a-Ga-Zn-O (cation ratio Ga:Zn = 1:5), 10 non-hydroxyl O atoms (those within 4 Å of the defect) at interstitial H (charge +1; as a hydroxyl; nearest metals Zn at 2.5 Å, Zn at 2.6 Å, Zn at 2.6 Å, Zn at 2.7 Å and Zn at 2.7 Å) by r2SCAN (remark: not checked against measurements; a learned potential made the glass; includes a lasting rearrangement of the glass; without the cell's charged background, about 0.2 eV higher per unit of positive charge) → average defect-induced change in the initial-state O 1s binding energy of the same atoms 0.03 eV
a-Ga-Zn-O (cation ratio Ga:Zn = 1:1), 11 non-hydroxyl O atoms (those within 4 Å of the defect) at interstitial H (charge -1; as a hydroxyl; nearest metals Ga at 2.5 Å, Zn at 2.6 Å, Zn at 2.7 Å, Ga at 2.7 Å and Ga at 3.6 Å) by r2SCAN (remark: not checked against measurements; a learned potential made the glass; metals trap two of the electrons; includes a lasting rearrangement of the glass; without the cell's charged background, about 0.2 eV higher per unit of positive charge) → average defect-induced change in the initial-state O 1s binding energy of the same atoms 0.12 eV
a-In-Ga-O (cation ratio In:Ga = 3:1), 12 O atoms (those within 4 Å of the defect) at an O vacancy holding one H (charge +1; as H on metal; the missing O was bonded to 2 In and 2 Ga; nearest metals Ga at 1.9 Å, In at 2.3 Å, Ga at 2.4 Å, In at 2.5 Å and Ga at 3.4 Å) by r2SCAN (remark: not checked against measurements; a learned potential made the glass; the structure isn't a minimum in HSE06; includes a lasting rearrangement of the glass; without the cell's charged background, about 0.2 eV higher per unit of positive charge) → average defect-induced change in the initial-state O 1s binding energy of the same atoms 0.24 eV
a-In-Ga-O (cation ratio In:Ga = 1:5), 13 O atoms (those within 4 Å of the defect) at an O vacancy holding one H (charge +1; as H on metal; the missing O was bonded to 1 In and 2 Ga; nearest metals Ga at 1.9 Å, Ga at 2.1 Å, In at 2.2 Å, Ga at 3.6 Å and Ga at 3.6 Å) by r2SCAN (remark: not checked against measurements; a learned potential made the glass; without the cell's charged background, about 0.2 eV higher per unit of positive charge) → average defect-induced change in the initial-state O 1s binding energy of the same atoms 0.25 eV
a-In-Zn-O (cation ratio In:Zn = 1:2), 13 O atoms (those within 4 Å of the defect) at an O vacancy (charge 0; the missing O was bonded to 2 In and 2 Zn; nearest metals In at 1.5 Å, Zn at 1.9 Å, Zn at 2.4 Å, In at 2.5 Å and Zn at 2.9 Å) by r2SCAN (remark: not checked against measurements; a learned potential made the glass; includes a lasting rearrangement of the glass) → average defect-induced change in the initial-state O 1s binding energy of the same atoms 0.11 eV
amorphous indium gallium zinc oxide with an atomic ratio of In:Ga:Zn = 1:2:1, 11 non-hydroxyl O atoms (those within 4 Å of the defect) at interstitial H (charge -1; as a hydroxyl; nearest metals Ga at 2.4 Å, Ga at 2.5 Å, In at 3.1 Å, Ga at 3.3 Å and Ga at 3.3 Å) by r2SCAN (remark: not checked against measurements; a learned potential made the glass; metals trap two of the electrons, and in HSE06 such forms are almost never as stable as charge +1; includes a lasting rearrangement of the glass; without the cell's charged background, about 0.2 eV higher per unit of positive charge) → average defect-induced change in the initial-state O 1s binding energy of the same atoms -0.11 eV
amorphous indium gallium zinc oxide with an atomic ratio of In:Ga:Zn = 2:1:1, 14 non-hydroxyl O atoms (those within 4 Å of the defect) at interstitial H (charge +1; as a hydroxyl; nearest metals Ga at 2.4 Å, Ga at 2.6 Å, Ga at 2.8 Å, In at 3.1 Å and Zn at 3.1 Å) by r2SCAN (remark: not checked against measurements; a learned potential made the glass; without the cell's charged background, about 0.2 eV higher per unit of positive charge) → average defect-induced change in the initial-state O 1s binding energy of the same atoms 0.07 eV
a-In-Ga-O (cation ratio In:Ga = 1:2), 12 O atoms (those within 4 Å of the defect) at an O vacancy (charge 0; the missing O was bonded to 3 In and 1 Ga; nearest metals Ga at 1.8 Å, In at 2.0 Å, In at 2.0 Å, In at 2.8 Å and In at 3.6 Å) by r2SCAN (remark: not checked against measurements; a learned potential made the glass) → average defect-induced change in the initial-state O 1s binding energy of the same atoms 0.02 eV
amorphous In-Ga-Zn oxide (In:Ga:Zn = 1:3:6), 11 non-hydroxyl O atoms (those within 4 Å of the defect) at interstitial H (charge -1; as a hydroxyl; nearest metals Zn at 2.4 Å, In at 2.6 Å, Ga at 2.6 Å, Ga at 2.6 Å and Zn at 2.7 Å) by r2SCAN (remark: not checked against measurements; a learned potential made the glass; metals trap two of the electrons, and in HSE06 such forms are almost never as stable as charge +1; without the cell's charged background, about 0.2 eV higher per unit of positive charge) → average defect-induced change in the initial-state O 1s binding energy of the same atoms -0.10 eV
amorphous In-Ga-Zn oxide (In:Ga:Zn = 3:1:1), 12 O atoms (those within 4 Å of the defect) at an O vacancy holding one H (charge +1; as H on metal; the missing O was bonded to 2 In, 1 Ga and 1 Zn; nearest metals Ga at 1.8 Å, Zn at 2.3 Å, In at 2.6 Å, In at 2.9 Å and In at 3.1 Å) by r2SCAN (remark: not checked against measurements; a learned potential made the glass; without the cell's charged background, about 0.2 eV higher per unit of positive charge) → average defect-induced change in the initial-state O 1s binding energy of the same atoms 0.18 eV
a-Ga-Zn-O (cation ratio Ga:Zn = 1:2), 10 non-hydroxyl O atoms (those within 4 Å of the defect) at interstitial H (charge -1; as a hydroxyl; nearest metals Zn at 2.2 Å, Zn at 2.4 Å, Zn at 2.4 Å, Zn at 2.4 Å and Zn at 2.7 Å) by r2SCAN (remark: not checked against measurements; a learned potential made the glass; metals trap two of the electrons, and in HSE06 such forms are almost never as stable as charge +1; includes a lasting rearrangement of the glass; without the cell's charged background, about 0.2 eV higher per unit of positive charge) → average defect-induced change in the initial-state O 1s binding energy of the same atoms 0.03 eV
a-In-Zn-O (cation ratio In:Zn = 1:3), 13 O atoms (those within 4 Å of the defect) at an O vacancy holding one H (charge +1; as H on metal; the missing O was bonded to 4 Zn; nearest metals Zn at 1.9 Å, Zn at 2.0 Å, Zn at 2.0 Å, Zn at 3.0 Å and Zn at 3.5 Å) by r2SCAN (remark: not checked against measurements; a learned potential made the glass; without the cell's charged background, about 0.2 eV higher per unit of positive charge) → average defect-induced change in the initial-state O 1s binding energy of the same atoms 0.12 eV